When Sr2InAlS5 (#36) is calculated with r²SCAN, the elastic constant (C44) is 25.2 GPa, the elastic constant (C55) is 36.4 GPa and the elastic constant (C66) is 32.6 GPa.
We ran r²SCAN on Sc3FeAg (#11) and found that its elastic constant (C11) is 121 GPa, its elastic constant (C12) is 51.7 GPa, its elastic constant (C13) is 55.7 GPa, its elastic constant (C22) is 97.0 GPa, its elastic constant (C23) is 52.1 GPa and its elastic constant (C33) is 116 GPa.